{"formula": "cubic Rh", "sg": "Fm-3m, #225", "case": "solute element Mo at the (111)-oriented free surface, unreconstructed, with the B step (close-packed, with a triangular microfacet), on the vicinal (332) surface with terraces 12.3 Å wide, one Mo per 8.0 Å of step, with Mo in place of a top-layer Rh atom at the step's foot", "xc": "DFT-PBEsol", "remark": "converged only to about 0.04 eV", "work function minus that of the bare surface [eV]": 0.07}